| compound | space group | system | theory | remark | result |
|---|---|---|---|---|---|
| AlN | - | v_N–B_Al center, charge 0, spin 1/2, about Cs symmetry, nucleus: Al with 3 N at 1.90 to 1.92 Å, 3.34 Å from the atom with the most spin, mean of 2 alike | PBEsol on HSE06 geometries | the isotropic part lacks core polarization | isotropic ²⁷Al hyperfine coupling a 8.87 MHz; axial ²⁷Al hyperfine coupling b (A∥ = a + 2b) 2.61 MHz |
| Rh | Fm-3m | Ru-O pair (Ru on Rh's site and interstitial O), 108-site supercell, 3.19 Å apart, sharing 2 host neighbours, O beside 4 Rh | DFT-r2SCAN | - | shortest O-Rh distance 1.91 Å |
| β-Si3N4(0001) with 6.0 NH2 and 6.0 NH per nm², then modified (NH2 replaced by F: 0.7 per nm²) | - | recoil ejection of SiF from the surface, 21.81 eV center-of-mass recoil of SiF along the outward normal, with its Si atom 2.32 Å below the highest atom and 3 Si-N bonds to the substrate, cell area 1.50 nm², T = 0 K, one trajectory | r2SCAN molecular dynamics | - | magnetic moment within the SiF's atomic spheres (at 5.73 fs) 0.00 μB; magnetic moment within the SiF's atomic spheres (at 11.62 fs) 0.00 μB; magnetic moment within the SiF's atomic spheres (at 18.99 fs) 0.20 μB; magnetic moment within the SiF's atomic spheres (at 27.11 fs) 0.30 μB; magnetic moment within the SiF's atomic spheres (at 37.54 fs) 0.05 μB; magnetic moment within the SiF's atomic spheres (at 47.81 fs) 0.01 μB |
| 4H-SiC | - | Ca_Si center, 4H polytype, charge +1, spin 3/2, on the quasi-cubic site of Si, about Cs symmetry, nucleus: Si with 4 C at 1.83 to 1.89 Å, 3.85 Å from the atom with the most spin, mean of 4 alike | DFT-HSE06 | a state with opposed spins is lower; the ground state is unsure; the isotropic part lacks core polarization | isotropic ²⁹Si hyperfine coupling a 7.63 MHz; axial ²⁹Si hyperfine coupling b (A∥ = a + 2b) -0.20 MHz |